Simulation summary

According to PBEsol, Sr4Hf3O10 [I4/mmm] (at 5 GPa) has a hole mass (harmonic mean over directions) of 1.306 m_e.
At the MVS level, Y6AgIn5 [Cmmm] (+1.6% uniaxial strain along [001]) shows a density of states within about 0.4 eV of the Fermi level of 0.497 states/eV per atom.
At the vdW-DF2 level, TiMo3V2N6 [P3m1] shows a volume of 10.2 Å³ per atom.
According to r2SCAN, MgIrRuFeC [Pmmm] (remark: not the ground state) has a net magnetic moment of 0.64 μB per atom.